Simulation summary

With ωB97X-D3(BJ), we obtain for gaseous Sb2⁻ (doublet, anion of: diantimony) a Hirshfeld atomic charge of each Sb of -0.50 e and an unpaired spin population on each antimony from Hirshfeld analysis of 0.50.
With ωB97X-D3(BJ), we obtain for gaseous Sb2 (name: diantimony) a Hirshfeld atomic charge of each Sb of 0.00 e.